Hf3C2 (space group R-3m) by HSE → mean density of states in a window of roughly ±0.2 eV centred on E_F 0.398 states/eV per atom
hexagonal Ag₅Au(101̄0) surface (space group P6̄2m), film thickness 12.9 Å by GAM → mean density of states in a window of roughly ±0.2 eV centred on E_F 0.261 states/eV per atom
trigonal CuNb₂CS₂ (space group P3m1) by HSEsol → mean density of states in a window of roughly ±0.2 eV centred on E_F 0.200 states/eV per atom
MoCr8, (101) film, about 8 Å thick ({310} on the underlying cubic axes), with W for the outermost Cr by HSE → mean density of states in a window of roughly ±0.2 eV centred on E_F 0.627 states/eV per atom
rhombohedral Y₃C₂(112̄0) surface (space group R3̄m), film thickness 9.0 Å by r²SCAN+SOC → mean density of states in a window of roughly ±0.2 eV centred on E_F 0.339 states/eV per atom
monoclinic SnPdSe₃ (space group P2₁/m), nanosheet, 1-layer by LDA (remark: doubtful: the k-mesh, or the interpolation on it, may be too coarse) → mean density of states in a window of roughly ±0.2 eV centred on E_F 0.358 states/eV per atom
hexagonal Zn₃Rh₂IrZr₃ (space group P6̄2m) by r²SCAN → mean density of states in a window of roughly ±0.2 eV centred on E_F 0.757 states/eV per atom
tetragonal Y₂SiSe (space group I4₁/amd) by LDA → mean density of states in a window of roughly ±0.2 eV centred on E_F 0.208 states/eV per atom